DFT results

| Formula | Symmetry | System | Functional | Surface energy per unit area [J/m²] |
|---|---|---|---|---|
| S3Sb4Se3 (103) surface | P2_1/m | Se-terminated, with S (out of SbS2), SbSe, 2 Sb, SbS (out of SbS2) and Se beneath | r2SCAN+rVV10 | 0.26 |
| B3Ti2 (001) surface | Cmcm | B3Ti2-terminated, with B3Ti2 beneath | r2SCAN | 3.78 |
| SnV4O12 | C2 | (001) surface, ending in O over half a plane of V and O | r2SCAN | 0.64 |
| LaRh5Si2 (011) surface | Immm | terminated by half a plane of La, with Rh beneath | r2SCAN | 1.95 |
| RuSc2Si2 (010) surface | C2/m | RuSc2Si2-terminated, with RuSc2Si2 beneath | r2SCAN | 2.15 |
| As3Ge2Mg2P (100) surface | C2 | terminated by half a plane of As, with MgGe beneath | r2SCAN | 0.82 |
| I4Rb2Zn (001) surface | P2_1/m | Rb-terminated, with I beneath | r2SCAN+rVV10 | 0.17 |
| CNb2 (10-10) surface | P-3m1 | Nb-terminated, with C beneath | r2SCAN | 3.26 |
| NSn3Zr5 (0001) surface | P6_3/mcm | terminated by half a plane of Zr2N, with Zr3Sn3 beneath | r2SCAN | 1.55 |
| monticellite (CaMgO4Si) | Pnma | (110)-oriented surface, SiO-terminated, with 2 O and O beneath | r2SCAN | 1.65 |
| As2BaMn2 (101) surface | I4/mmm | As-terminated, with Mn beneath | r2SCAN | 0.88 |
| InRbS2 (001) surface | C2/c | S-terminated, with Rb beneath | r2SCAN+rVV10 | 0.33 |
| O7P2Sn (100) surface | P-1 | terminated by 2 O, with O beneath | r2SCAN | 1.09 |
| AgSnVO5 | C2/c | (11-2) surface, ending in O over O and AgVO | r2SCAN | 0.90 |
| TaNb2Mn3 | P4/mmm | (103) surface, ending in TaNb2Mn3 over TaNb2Mn3 | r2SCAN | 3.07 |
| GeSb2Ti5 (100) surface | I4/mcm | Ti-terminated, with Sb beneath | r2SCAN | 1.54 |